First-principles data

tetragonal NbWCN (P4/mmm), with the lattice vectors of TiNbCN / PET-MAD-S 1.6 (machine-learned potential) / second-order elastic constant C11 349.0 GPa / second-order elastic constant C12 358.1 GPa / second-order elastic constant C13 147.8 GPa / second-order elastic constant C33 615.4 GPa / second-order elastic constant C44 34.48 GPa